r2SCAN+rVV10 gives C13H12ClCuN9S in Cmc21 a n(H 1s) per atom summed over filled states of 0.6, a mean energy of the filled hydrogen 1s states measured from the valence band edge of -7.71 eV, a n(S 3p) per atom summed over filled states of 4.4, a mean energy of the filled sulfur 3p states measured from the valence band edge of -1.61 eV, a n(Cl 3p) per atom summed over filled states of 5.7 and a mean energy of the filled chlorine 3p states measured from the valence band edge of -1.59 eV.

r²SCAN gives BaLi2SiS4 in I-42m a n(Ba 5p) per atom summed over filled states of 6.0, a mean energy of the filled barium 5p states measured from the valence band edge of -11.76 eV, a n(Si 3p) per atom summed over filled states of 2.2, a n(S 3p) per atom summed over filled states of 5.0 and a mean energy of the filled sulfur 3p states measured from the valence band edge of -1.83 eV.

r²SCAN gives Cd2Ca3O5 in C2/m a n(Cd 4d) per atom summed over filled states of 10, a mean energy of the filled cadmium 4d states measured from the valence band edge of -6.69 eV, a n(O 2p) per atom summed over filled states of 5.4 and a mean energy of the filled oxygen 2p states measured from the valence band edge of -1.62 eV.

r2SCAN+rVV10 predicts that UYCsSe5 in Cmcm has a n(Cs 5p) per atom summed over filled states of 6.0, a mean energy of the filled cesium 5p states measured from the valence band edge of -8.54 eV, a n(Y 4d) per atom summed over filled states of 1.8, a n(U 6d) per atom summed over filled states of 2.4, a n(U 5f) per atom summed over filled states of 2.9 and a mean energy of the filled uranium 5f states measured from the valence band edge of -0.71 eV.

r²SCAN gives Sn4Fe in I4/mmm a n(Fe 3d) per atom summed over filled states of 6.9, a Fe 3d-band center vs. EF (occupied states) of -2.18 eV, a n(Sn 5s) per atom summed over filled states of 1.5, a Sn 5s-band center vs. EF (occupied states) of -7.38 eV, a n(Sn 5p) per atom summed over filled states of 2.6 and a Sn 5p-band center vs. EF (occupied states) of -3.35 eV.

r²SCAN predicts that CeNi2Si2 in I4/mmm has a n(Ce 5d) per atom summed over filled states of 2.6, a Ce 5d-band center vs. EF (occupied states) of -2.84 eV, a n(Ce 4f) per atom summed over filled states of 1.0, a Ce 4f-band center vs. EF (occupied states) of -0.70 eV, a n(Ni 3d) per atom summed over filled states of 8.9 and a Ni 3d-band center vs. EF (occupied states) of -2.22 eV.

r2SCAN+rVV10 predicts that Ta10TeSe3 in P4mm has a n(Se 4p) per atom summed over filled states of 4.4 and a Se 4p-band center vs. EF (occupied states) of -4.99 eV.

r²SCAN gives Sn4Cu9Ba in I4/mcm a n(Ba 5p) per atom summed over filled states of 6.0, a Ba 5p-band center vs. EF (occupied states) of -13.53 eV, a n(Cu 3d) per atom summed over filled states of 9.8, a Cu 3d-band center vs. EF (occupied states) of -3.24 eV, a n(Sn 5s) per atom summed over filled states of 1.5 and a Sn 5s-band center vs. EF (occupied states) of -7.90 eV.

r²SCAN gives IrBiCaO6 in P-31c a n(O 2p) per atom summed over filled states of 4.9 and an O 2p-band center vs. EF (occupied states) of -3.05 eV.

r2SCAN+U gives CoMn2Fe3P6O24 in P1 a n(P 3p) per atom summed over filled states of 1.0, a mean energy of the filled phosphorus 3p states measured from the valence band edge of -5.28 eV, a n(O 2p) per atom summed over filled states of 5.1 and a mean energy of the filled oxygen 2p states measured from the valence band edge of -3.10 eV.

r²SCAN predicts that CaAgAu2Ga in I-4m2 has a n(Ag 4d) per atom summed over filled states of 9.8, an Ag 4d-band center vs. EF (occupied states) of -4.98 eV, a n(Au 5d) per atom summed over filled states of 9.7, an Au 5d-band center vs. EF (occupied states) of -4.81 eV, a n(Ga 4s) per atom summed over filled states of 1.6 and a Ga 4s-band center vs. EF (occupied states) of -6.09 eV.

r²SCAN predicts that Mg2Ga4Ge in I4/mmm has a n(Ge 4p) per atom summed over filled states of 3.0 and a Ge 4p-band center vs. EF (occupied states) of -3.62 eV.

r²SCAN gives TlFe13Pr6 in I4/mcm a n(Tl 6p) per atom summed over filled states of 2.4 and a Tl 6p-band center vs. EF (occupied states) of -1.21 eV.

r²SCAN gives Co5Zr4Hf in P4/mmm a n(Hf 5d) per atom summed over filled states of 3.2, a Hf 5d-band center vs. EF (occupied states) of -2.57 eV, a n(Zr 4d) per atom summed over filled states of 3.2, a Zr 4d-band center vs. EF (occupied states) of -2.42 eV, a n(Co 3d) per atom summed over filled states of 7.7 and a Co 3d-band center vs. EF (occupied states) of -2.46 eV.

r²SCAN gives Ba3CaSb2O6 in P-3m1 a n(O 2p) per atom summed over filled states of 5.2 and an O 2p-band center vs. EF (occupied states) of -4.38 eV.

r2SCAN+U+rVV10 gives Rb2InTiBr6 in P21/c a n(Rb 4p) per atom summed over filled states of 6.0, a mean energy of the filled rubidium 4p states measured from the valence band edge of -10.28 eV, a n(In 5s) per atom summed over filled states of 1.9, a mean energy of the filled indium 5s states measured from the valence band edge of -2.38 eV, a n(In 5p) per atom summed over filled states of 0.9 and a n(Ti 3d) per atom summed over filled states of 2.4.

r2SCAN+U predicts that Ta3UO10 in Fddd has a n(U 6d) per atom summed over filled states of 1.5, a mean energy of the filled uranium 6d states measured from the valence band edge of -4.10 eV, a n(U 5f) per atom summed over filled states of 2.7, a mean energy of the filled uranium 5f states measured from the valence band edge of -1.72 eV, a n(Ta 5d) per atom summed over filled states of 2.3 and a mean energy of the filled tantalum 5d states measured from the valence band edge of -5.01 eV.

r²SCAN predicts that Ag3AsS4 (silver thioarsenate) in I-42m has a n(Ag 4d) per atom summed over filled states of 9.8, a mean energy of the filled silver 4d states measured from the valence band edge of -3.18 eV, a n(As 4s) per atom summed over filled states of 1.4, a mean energy of the filled arsenic 4s states measured from the valence band edge of -13.27 eV, a n(As 4p) per atom summed over filled states of 2.7 and a n(S 3p) per atom summed over filled states of 4.7.

r²SCAN gives SnPd2LaSb in P4/nmm a n(La 5d) per atom summed over filled states of 2.1, a La 5d-band center vs. EF (occupied states) of -2.30 eV, a n(La 4f) per atom summed over filled states of 0.2, a La 4f-band center vs. EF (occupied states) of -1.70 eV, a n(Pd 4d) per atom summed over filled states of 9.3 and a Pd 4d-band center vs. EF (occupied states) of -3.43 eV.

r²SCAN gives Ga2Zn4Ti3 in C2/m a n(Ti 3d) per atom summed over filled states of 3.1, a Ti 3d-band center vs. EF (occupied states) of -1.47 eV, a n(Zn 3d) per atom summed over filled states of 9.9, a Zn 3d-band center vs. EF (occupied states) of -7.59 eV, a n(Ga 4s) per atom summed over filled states of 1.4 and a Ga 4s-band center vs. EF (occupied states) of -7.18 eV.

r²SCAN gives Ni8CoSc3 in R3m a n(Sc 3d) per atom summed over filled states of 2.0, a Sc 3d-band center vs. EF (occupied states) of -2.37 eV, a n(Co 3d) per atom summed over filled states of 7.7, a Co 3d-band center vs. EF (occupied states) of -2.07 eV, a n(Ni 3d) per atom summed over filled states of 8.9 and a Ni 3d-band center vs. EF (occupied states) of -2.06 eV.

r²SCAN predicts that CuCaBaSi3 in Fmmm has a n(Ba 5p) per atom summed over filled states of 6.0, a Ba 5p-band center vs. EF (occupied states) of -13.47 eV, a n(Cu 3d) per atom summed over filled states of 9.8, a Cu 3d-band center vs. EF (occupied states) of -3.37 eV, a n(Si 3p) per atom summed over filled states of 3.5 and a Si 3p-band center vs. EF (occupied states) of -2.92 eV.

r2SCAN+rVV10 predicts that Sn5Tl4S12 in P-1 has a n(Tl 6s) per atom summed over filled states of 1.9, a mean energy of the filled thallium 6s states measured from the valence band edge of -3.96 eV, a n(Tl 6p) per atom summed over filled states of 0.9, a n(Sn 5s) per atom summed over filled states of 1.2, a mean energy of the filled tin 5s states measured from the valence band edge of -8.03 eV and a n(Sn 5p) per atom summed over filled states of 2.0.

r²SCAN predicts that cubic BaPbO3 in Pm-3m has a n(Ba 5p) per atom summed over filled states of 5.9, a Ba 5p-band center vs. EF (occupied states) of -10.77 eV, a n(Pb 6s) per atom summed over filled states of 0.9, a Pb 6s-band center vs. EF (occupied states) of -6.95 eV, a n(Pb 6p) per atom summed over filled states of 0.9 and a Pb 6p-band center vs. EF (occupied states) of -3.28 eV.

r²SCAN predicts that SnPd5Se in P4/mmm has a n(Se 4p) per atom summed over filled states of 4.3 and a Se 4p-band center vs. EF (occupied states) of -5.42 eV.

r²SCAN gives ZrTi2Ni2Pd2As4 in Pm a n(Zr 4d) per atom summed over filled states of 3.2, a Zr 4d-band center vs. EF (occupied states) of -3.07 eV, a n(Ti 3d) per atom summed over filled states of 2.9, a Ti 3d-band center vs. EF (occupied states) of -2.25 eV, a n(Ni 3d) per atom summed over filled states of 8.9 and a Ni 3d-band center vs. EF (occupied states) of -2.13 eV.

r²SCAN predicts that Al4AuPt3La2 in P-4m2 has a n(Au 5d) per atom summed over filled states of 9.6, an Au 5d-band center vs. EF (occupied states) of -5.42 eV, a n(Al 3p) per atom summed over filled states of 2.1 and an Al 3p-band center vs. EF (occupied states) of -3.13 eV.

r²SCAN predicts that Pd3AgB in Amm2 has a n(Pd 4d) per atom summed over filled states of 9.3, a Pd 4d-band center vs. EF (occupied states) of -3.16 eV, a n(Ag 4d) per atom summed over filled states of 9.8, an Ag 4d-band center vs. EF (occupied states) of -4.48 eV, a n(B 2p) per atom summed over filled states of 2.3 and a B 2p-band center vs. EF (occupied states) of -5.09 eV.

r2SCAN+rVV10 predicts that Mg2Cs2S3 in C2/m has a n(Cs 5p) per atom summed over filled states of 6.0, a mean energy of the filled cesium 5p states measured from the valence band edge of -8.12 eV, a n(S 3p) per atom summed over filled states of 5.4 and a mean energy of the filled sulfur 3p states measured from the valence band edge of -1.62 eV.

r²SCAN gives Ru5Rh3 in Pmm2 a n(Ru 4d) per atom summed over filled states of 7.1, a Ru 4d-band center vs. EF (occupied states) of -3.34 eV, a n(Rh 4d) per atom summed over filled states of 8.1 and a Rh 4d-band center vs. EF (occupied states) of -3.34 eV.

r2SCAN+rVV10 predicts that GeSeF in C2/m has a n(Ge 4s) per atom summed over filled states of 1.2, a mean energy of the filled germanium 4s states measured from the valence band edge of -8.97 eV, a n(Ge 4p) per atom summed over filled states of 1.6, a mean energy of the filled germanium 4p states measured from the valence band edge of -4.02 eV, a n(Se 4p) per atom summed over filled states of 4.2 and a mean energy of the filled selenium 4p states measured from the valence band edge of -2.34 eV.

r²SCAN gives BaPtZnGe2 in I-4m2 a n(Ge 4s) per atom summed over filled states of 1.7, a Ge 4s-band center vs. EF (occupied states) of -8.48 eV, a n(Ge 4p) per atom summed over filled states of 3.4 and a Ge 4p-band center vs. EF (occupied states) of -2.88 eV.